With HSE06 hybrid DFT, we obtain for S in place of N at the interface of Pt(311) on GaN(10-10) (2.02×10¹⁴ per cm²) (remark: the reference site may not be converged; a lone dopant may differ; an idealized interface; the same calculation in r2SCAN failed its lab check on Si and Ge) a segregation energy (from the interior of GaN) of -2.74 eV.
Calculations on the hexagonal CdSe(10-10)/tetragonal Ag2BaGeS4(001) heterojunction with r2SCAN+rVV10 with HSE06 band edges yield a valence offset (film less substrate) of -0.33 eV and a conduction offset (film less substrate) of -0.50 eV.
Calculations on InAs0.625P0.375/InP0.875Sb0.125 on InP(001) with HSE06 + spin-orbit coupling yield an electron barrier from the first layer into the second of 0.188 eV, a hole barrier from the first layer into the second of 0.040 eV, a calculated first layer's gap of 0.697 eV and a calculated second layer's gap of 0.925 eV.
Calculations on the CdSe1−xTex (x = 0.625)–Cd0.3125Mg0.6875S0.125Te0.875 heterointerface (substrate: CdTe(110)) with HSE06 + spin-orbit coupling yield an electron barrier from the first layer into the second of 0.780 eV, a hole barrier from the first layer into the second of 0.287 eV, a calculated first layer's gap of 0.966 eV and a calculated second layer's gap of 2.033 eV.
Calculations on the NaTaO3(120)/Cu3Au(111) interface with r2SCAN+rVV10 (remark: this method failed a lab check: a work of adhesion's change between two substrates) yield a work of separation of 0.53 J/m², a work of adhesion (at most twice the metal's surface energy) of 0.53 J/m² and a contact angle of 132 degrees.
With r2SCAN+rVV10, we obtain for WS2/Sb2Te3 bilayer a binding energy of 15.75 meV/Å², a spacing of 3.524 Å and an interface dipole of 0.042 eV.
With r2SCAN with HSE06 band edges, we obtain for the Co3Zr/a-Al2O3 interface (remark: a learned potential made the glass; doubtful) a hole barrier of 4.476 eV.
Calculations on the Mg3Ni/a-Al2O3 interface with r2SCAN with HSE06 band edges (remark: a learned potential made the glass; doubtful) yield a hole barrier of 5.036 eV.
Calculations on a δ-Ni2Si(101)/tetragonal Ba4As2O(110) Schottky contact with r2SCAN+rVV10 with HSE06 band edges (remark: this method failed a lab check: a barrier's change between two metals on one substrate) yield an electron barrier of 0.67 eV and a hole barrier of 0.46 eV.
Calculations on the YF3(001)/Mo(110) interface with r2SCAN+rVV10 (remark: this method failed a lab check: a work of adhesion's change between two substrates) yield a work of separation of 0.92 J/m², a work of adhesion (at most twice the metal's surface energy) of 0.92 J/m² and a contact angle of 137 degrees.
Calculations on a tetragonal MoSi2(110)/tetragonal FePd(101) stack with r2SCAN+rVV10 yield a work of separation of 4.01 J/m², a shortest distance across of 2.38 Å and a contact potential of -0.51 eV.
Experimentally, the interface of SiO2 with ZnS has a valence band offset of 2.8 eV (ZnS's edge is the higher, (111) face). With r2SCAN+rVV10 with HSE06 band edges, we obtain for I-42d SiO2(110) on F-43m ZnS(110) a valence offset (film less substrate) of -2.78 eV and a conduction offset (film less substrate) of 1.64 eV.
With r2SCAN+rVV10 with HSE06 band edges, we obtain for the cubic CaSe(100)/tetragonal Si3Ge(210) [diamond structure (310)] heterojunction a valence offset (film less substrate) of -1.09 eV and a conduction offset (film less substrate) of 0.93 eV.
Calculations on YGaO3/NaTaO3 on SrTiO3(001) with a dielectric-dependent hybrid + spin-orbit coupling (remark: this method failed a lab check: barrier for electrons) yield an electron barrier from the first layer into the second of -1.732 eV.
With r2SCAN+rVV10, we obtain for the Ta2Se/1L h-BN junction a unrelaxed work of separation of 0.309 J/m², a spacing of 3.371 Å, a work function of the contact of 3.761 eV and a change of vacuum level on adding the sheet of -0.113 eV.
Calculations on Mg0.3125Zn0.6875O/ZnO on ZnO(0001) with HSE06 + spin-orbit coupling (remark: this method failed a lab check: barrier for holes) yield a hole barrier from the first layer into the second of -0.242 eV.